Calculated properties

Calculations on the complex formed by a Ti dopant on a Hf site and an Al dopant on a Si site in zircon-type hafnium silicate (charge +2, spin 3/2, about C1 symmetry, nucleus: O with 1 Si at 1.63 Å, 1 Hf at 2.27 Å and 1 Ti at 2.30 Å, 4.04 Å from the atom with the most spin) with HSE yield an isotropic ¹⁷O hyperfine coupling a of -24.7 MHz, an axial ¹⁷O hyperfine coupling b (A∥ = a + 2b) of -18.0 MHz, a quadrupole coupling eQVzz/h of ¹⁷O of 4.35 MHz, a field-gradient asymmetry η of 0.77, a net spin on the atom (in its Voronoi cell) of 0.347 electrons and a net s spin on the atom (in its PAW sphere) of 0.011 electrons.
With optB88-vdW//rev-vdW-DF2, we obtain for the reaction BH2N(C(CH3)(NCH3))(CH3)* → BHN(C(CH3)(NCH3))(CH3)* + H* on Ru(10-11) (remark: not checked against measurements; a lower, chelated state may have been missed) a reaction energy (each species adsorbed separately) of -0.28 eV.
With GGA-PBEsol, we obtain for the band of the O-H stretch of hydrogen-bonded OH bonded to two Hf (one mode per cell) at the reacting site after the step O-H* + SiH3(NSi2H6) → O-SiH3* + disilazane on hydroxyl-terminated monoclinic HfO₂(1̄11) with 2.3 terminal and 2.3 bridged OH per nm² (1.3 nm² supercell) (remark: the product may have lower forms) a mean length of the stretching bonds of 1.023 Å.
With ωB97M-V//r2SCAN+rVV10, we obtain for CO on the GaN(101̄0) surface, terminated by F on the outermost Ga and H on the outermost N, one per atom (molecular adsorption, coverage 1.01 nm⁻²) (remark: not checked against measurements) an adsorption energy (negative if bound) of -0.29 eV.
With r²SCAN, we obtain for a Ga atom (bonded to 6 O at 1.94 to 2.10 Å) in non-crystalline Ga₂O₃ (defect-free quenched configuration #6) (remark: such values missed their lab check; a learned potential made the glass) a quadrupole coupling C_Q of ⁷¹Ga of -8.1 MHz and a field-gradient asymmetry η of 0.78.
With RPBE on r2SCAN geometries, we obtain for a Sc dopant on a Si site in cubic nickel disilicide (NiSi₂) in Fm3̄m (element-rich limits at μi = μi(pure element) or where a vacancy formation energy reaches zero, other compounds neglected) (remark: not checked against measurements) a solution energy (Ni-rich, Sc from bulk Sc) of -1.04 eV and a solution energy (Si-rich, Sc from bulk Sc) of -0.57 eV.
Calculations on the elementary step BH₃(ad) → BH₂(ad) + H(ad) on acac-modified Ir(111) (ligand density 3.1 nm⁻²) (1.61 nm² cell, acac: acetylacetonate) with optB88-vdW//rev-vdW-DF2 (remark: the same calculation in rev-vdW-DF2 missed its lab check on clean surfaces' barriers; the layer has a lower arrangement that the search missed; the search may have missed a lower arrangement of the layer; no saddle was found on the path; the clean surface's cell may differ in width; the clean surface's value is doubtful; further bonds break past the saddle; the top lies below the separated reactants or products) yield an energy of the proposed path's top less that on the clean surface, both relative to the gas of 0.43 eV.
With HSE06 ΔSCF on r2SCAN geometries, we obtain for the complex formed by an Y dopant on a Zr site and a Ga dopant on a Hf site in ordered Hf₀.₅Zr₀.₅O₂ in Pc (polar orthorhombic phase, Hf and Zr in alternate (001) planes, charge 0, atom: O with 1 O at 1.50 Å, 1 Ga at 1.94 Å and 1 Zr at 2.32 Å, 1.9 Å from the defect) (remark: such values missed their lab check) a core-level O 1s binding-energy shift (relative to the same site in the perfect crystal) of 2.81 eV and a core-level O 1s binding-energy shift (relative to the mean over O's sites in the perfect crystal) of 2.57 eV.
With r2SCAN+rVV10, we obtain for a C dangling-bond trap with three Si back-bonds near the nitridated SiO₂/4H-SiC interface on the polar faces (0.9 Å into the 4H-SiC from interface 2, the C face, (000-1), of 4H-SiC against nitrided SiO2, total charge 0, reaction: C-H + H′2 → C-H′ + HH′) (remark: one path at one site in one model; the same calculation in HSE06 missed its lab check) an energy of the initial state relative to the neutral passivated site alone and H2 in the gas of 0.92 eV, an energy of the transition state relative to the neutral passivated site alone and H2 in the gas of 3.37 eV and an energy of the final state relative to the neutral passivated site alone and H2 in the gas of 0.92 eV.
Calculations on the Sn_W substitutional defect at the (114) symmetric [11̄0]-tilt grain boundary in C11b WSi₂ (solute coverage of one atom per 0.82 nm²) with RPBE (remark: not checked against measurements) yield a segregation energy from a substitutional site in bulk WSi2 (negative if bound) (most stable site) of -2.32 eV.
Calculations on the polar Pca2₁ phase of Hf₀.₅Zr₀.₅O₂ with 3.12 cat.% Zn and compensating vacancies on 1.56% of O sites ((111) film biaxially strained by 0%, one Zr₁₆Hf₁₅ZnO₆₃ SQS, P reversal in 32 f.u., lowest path found, path unconstrained) with r2SCAN+rVV10 (remark: not checked against measurements) yield a switching barrier of 39.9 meV per formula unit.
Calculations on Mn in an interstitial position in cubic zirconium carbide (ZrC) in Fm3̄m with RPBE on r2SCAN geometries (remark: not checked against measurements) yield a solution energy (against bulk Mn) of 5.57 eV.
With TASK, we obtain for a Ga vacancy near the interface of a SiO₂ layer on a GaN(11̄00) substrate (d = 3.4 Å from interface 2 into GaN, NN: 4 N) (remark: one site in one model; the defect moves or rebonds away from this site; a broken-symmetry spin state; the same calculation in HSE06 missed its lab check) an effective correlation energy U (charge +2) of -1.59 eV and an effective correlation energy U (charge +1) of 0.36 eV.
Calculations on Al migration by the interstitial mechanism in Si2N2O in Cmc21 (path: the lowest for long-range travel along one line, charge +3) with HSE (remark: not checked against measurements) yield a lowest principal value of the saddle's elastic dipole less the ground state's orientation average (positive if it expands the crystal) of 0.8 eV, a middle principal value of the saddle's elastic dipole less the ground state's orientation average (positive if it expands the crystal) of 12.4 eV and a highest principal value of the saddle's elastic dipole less the ground state's orientation average (positive if it expands the crystal) of 19.8 eV.
With PBEsol on HSE06 geometries, we obtain for Ge on Si's site next to Mg on Si's site in alpha-quartz SiO2 in P3221 (charge -1, spin 1/2, about C1 symmetry, nucleus: O with 1 Ge at 1.74 Å and 1 Mg at 1.97 Å, with the most spin) (remark: HSE06, which gave the structure, may spread the hole too far) an isotropic ¹⁷O hyperfine coupling a of -19.7 MHz, an axial ¹⁷O hyperfine coupling b (A∥ = a + 2b) of -64.6 MHz, a quadrupole coupling eQVzz/h of ¹⁷O of 7.51 MHz and a net spin on the atom (in its Voronoi cell) of 0.439 electrons.
Calculations on Fe in an interstitial position in alpha-quartz germanium dioxide (at the global minimum of its migration energy profile) with HSE (remark: a rival form or path lies close; the supercell may bias an open shell's anisotropy; not checked against measurements) yield a lowest principal value of the elastic dipole (positive if it expands the crystal) (charge +2, Fermi level at the valence band top) of -2.8 eV, a middle principal value of the elastic dipole (positive if it expands the crystal) (charge +2, Fermi level at the valence band top) of 0.8 eV and a highest principal value of the elastic dipole (positive if it expands the crystal) (charge +2, Fermi level at the valence band top) of 2.3 eV.
With r2SCAN-D4//ωB97X-D3(BJ), we obtain for the gas-phase ligand exchange Ti(N(CH3)2)2Cl2 + Al(CH3)3 → Ti(N(CH3)2)(CH3)Cl2 + Al(N(CH3)2)(CH3)2 (remark: not checked against measurements; the saddle lies below the separated products) an activation enthalpy at 298 K (from separated reactants, singlet path) of 7.9 kJ/mol.
With ωB97M-V/SMD//B3LYP-D4, we obtain for the first intermediate in the aqueous cleavage of the Si-N bond of SiF2-NH in the ring SiF2NH(SiH2NH)3 (a cluster model of silicon nitride) by acid hydrolysis with H3O⁺ (3 further explicit waters, etchant at 1 mol/L, associative path; at this point: adduct) a Si-N Wiberg bond order (bond to the leaving group) of 0.53, an intrinsic atomic orbital charge on the central Si of 1.92 e, an intrinsic atomic orbital charge on the leaving N of -0.95 e and a Si-O Wiberg bond order (new bond) of 0.60.
Calculations on the complex formed by a Nb dopant on a Zr site and a La dopant on a Zr site in monoclinic zirconia in P2₁/c (charge -1, spin 1/2, about C1 symmetry, nucleus: O with 1 Nb at 2.15 Å and 3 Zr at 2.16 to 2.27 Å, 2.15 Å from the atom with the most spin) with HSE yield a principal ¹⁷O hyperfine value (smallest in size) of 4.03 MHz, a principal ¹⁷O hyperfine value (middle in size) of -4.56 MHz, a principal ¹⁷O hyperfine value (largest in size) of 5.09 MHz and a core-polarization part of the isotropic ¹⁷O hyperfine coupling of 1.04 MHz.
With ωB97X-D3(BJ), we obtain for the gas-phase abstraction pathway from SiH(CH₃)₃ + F to SiH(CH₂)(CH₃)₂ + HF a reaction entropy at 298 K and 1 bar of 33.5 J/(mol K) and a zero-point contribution to the reaction enthalpy of -11.9 kJ/mol.
Calculations on the complex formed by substitutional Al and substitutional Al in diamond-cubic germanium (total magnetic moment 1 μB for q = -1 and 0 μB for q = -2) with HISS (remark: the pair isn't bound at some charges; such values missed their lab check) yield a vertical emission energy if radiative (electron capture at charge -1) of 0.34 eV, a vertical photoionization energy (electron release from charge -2) of 0.75 eV, a vertical emission energy if radiative (hole capture at charge -2) of 0.32 eV and a vertical photoionization energy (hole release from charge -1) of 0.72 eV.
Calculations on the reaction Ge-Se + NH3 → Ge-NH2 + H-Se of one molecule with one Ge-Se bond in amorphous GeSe (at one 2.4 Å bond picked as typical, with the attacked Ge bonded to 2 Se and 2 Ge, and the leaving Se to 2 Ge at an angle of 94° to the bond) with r2SCAN+rVV10 (remark: barely checked against measurements; a learned potential made the glass; other bonds change too; probably about 0.2 eV too low, to judge by coupled cluster on molecules; a higher saddle may lie on the way) yield a transition-state energy (relative to the free gas and the empty glass) of 1.72 eV and an activation barrier (from the molecule's lowest state beside the bond) of 1.44 eV.
With r2SCAN+rVV10, we obtain for Al₀.₇₅Sc₀.₂₅N, layered hexagonal, buckling suppressed by constraint, cation-site dopants Zn (8.33%) and Hf (8.33%) (zero external stress, random alloy modelled by one Al₂₈Sc₁₂Hf₄Zn₄N₄₈ SQS) a volume per cation site of 22.30 Å³ and a c/a ratio of 1.261.
Calculations on the reaction O-WCl4* + H2O → O-WCl3(OH)* + HCl (co-reactant's ligand exchange; following O-H* + WCl5 → O-WCl4* + HCl; the grafted W is bonded to one O of the surface) on hydroxyl-terminated α-Al₂O₃(0001), 15.3 bridging OH per nm² (surface cell area 1.37 nm²) with transition-state theory on RPBE//r2SCAN+rVV10 (remark: r2SCAN+rVV10 missed its lab check on barriers) yield a log10 of the rate of crossing the barrier in s⁻¹ (from the gas at 1 Torr, per free site, 100 °C) of -4.4, a log10 of the rate of crossing the barrier in s⁻¹ (from the gas at 1 Torr, per free site, 200 °C) of -3.1, a log10 of the rate of crossing the barrier in s⁻¹ (from the gas at 1 Torr, per free site, 300 °C) of -2.2, a log10 of the rate of crossing the barrier in s⁻¹ (from the gas at 1 Torr, per free site, 400 °C) of -1.6, a log10 of the rate constant of crossing the barrier in s⁻¹ (from the adsorbed state, 100 °C) of 3.8 and a log10 of the rate constant of crossing the barrier in s⁻¹ (from the adsorbed state, 200 °C) of 5.6.
With optB88-vdW//rev-vdW-DF2, we obtain for atomic F on the (110) facet of IrAl terminated by both Al and Ir, precovered with 15.6 Al per square nanometre (1.02 nm² surface supercell) (remark: the same calculation in rev-vdW-DF2 missed its lab check on clean surfaces; the surface itself rearranges) an adsorption energy (negative if bound) of -5.60 eV and a change in adsorption energy from the clean surface (positive if weaker) of -1.01 eV.
Calculations on the complex formed by an O dopant on an As site and a Be dopant on a Ga site in zincblende gallium arsenide in F4̄3m (lowest-energy configuration for each charge state) with HSE yield a relaxation volume (charge 0) of -25.6 Å³, a slope of the formation energy with tensile biaxial strain in the (001) plane (charge 0) of 132 meV/%, a slope of the formation energy with tensile strain under uniaxial stress along [110] (charge 0, minimum over orientations) of 19 meV/% and a slope of the formation energy with tensile strain under uniaxial stress along [110] (charge 0, maximum over orientations) of 111 meV/%.
With HSE, we obtain for a S dopant on a Si site in zincblende Si₀.₅Ge₀.₅ (an ordered alloy, charge +1, spin 1/2, about Td symmetry, nucleus: Ge with 3 Si at 2.39 Å and 1 S at 2.51 Å, with the most spin, mean of 4 alike) (remark: the isotropic part lacks core polarization) a principal ⁷³Ge hyperfine value (smallest in size) of -11.5 MHz, a principal ⁷³Ge hyperfine value (middle in size) of -11.5 MHz and a principal ⁷³Ge hyperfine value (largest in size) of -29.2 MHz.
With r²SCAN, we obtain for P on Te's site in ZnTe in F-43m (charge -1, Td symmetry, atom: the defect's P, with 4 Zn as neighbours) a single-atom (Einstein) wavenumber (stiffest axis, with all other atoms held) of 311 cm-1, a single-atom (Einstein) wavenumber (middle axis, with all other atoms held) of 311 cm-1 and a single-atom (Einstein) wavenumber (softest axis, with all other atoms held) of 311 cm-1.
Calculations on a Zr atom (bonded to 6 O at 2.05 to 2.38 Å; 2.1 Å from the defect's centre; 4.9 Å into the amorphous Hf0.5Zr0.5O2 from the other interface) at an O vacancy (charge -2; 5.6 Å into the amorphous Hf0.5Zr0.5O2 from the interface) in a stack of a-Hf₀.₅Zr₀.₅O₂/a-SiO₂ stack with PBEsol ΔSCF on HSE06 geometries (remark: atoms' shifts narrowly missed their lab check; one small model of the interface; includes a wider rearrangement of the stack) yield a core-level Zr 3d binding-energy shift (relative to the mean line inside the amorphous Hf0.5Zr0.5O2 without the defect) of -1.89 eV, an initial-state part of the Zr 3d shift (relative to the mean line inside the amorphous Hf0.5Zr0.5O2 without the defect) of -1.15 eV and a final-state (screening) part of the Zr 3d shift (relative to the mean line inside the amorphous Hf0.5Zr0.5O2 without the defect) of -0.74 eV.
With r2SCAN on r2SCAN+rVV10 geometries, we obtain for a C atom (bonded to 3 H and C; 4.2 Å above the adsorbate-free surface's top heavy atom) of intact adsorbed ZnEt2 on bare W(110) (coverage 0.88 per nm²) (remark: at best metastable, as a reacted form is lower) a Bader charge of C (ground state) of 0.05 e.
Calculations on a Cl atom (bonded to Si; one of 3 alike) of intact adsorbed SiCl4 on bare β-Si₃N₄ (101̄0) surface (θ = 0.76 nm⁻²) with r2SCAN on r2SCAN+rVV10 geometries (remark: at best metastable, as a reacted form is lower) yield a Bader charge of Cl (ground state) of -0.70 e, a Bader charge of Cl (with the core hole, counting its charge) of 0.04 e, an adsorbate's gain of Bader electrons with the core hole (which overstates the charge transfer) of 0.10 and a range of the initial-state Cl 2p3/2 shifts over the like atoms (highest less lowest) of 0.26 eV.
With r²SCAN, we obtain for a Ga atom (bonded to 4 O; 3.42 Å from the defect) at interstitial H (charge -1; as H on metal; nearest metals Zn at 1.7 Å, In at 1.8 Å, In at 2.8 Å, In at 2.8 Å and Ga at 3.4 Å) in amorphous In-Ga-Zn-O (In:Ga:Zn = 3:1:2) (remark: not checked against measurements; a learned potential made the glass; usually not the lowest form at this charge; without the cell's charged background, about 0.2 eV higher per unit of positive charge; with the core hole its sign may differ) an initial-state Ga 1s binding-energy shift (relative to its element's mean in the defect-free film) of 0.07 eV and an initial-state Ga 1s binding-energy shift (relative to the same atom without the defect) of 0.09 eV.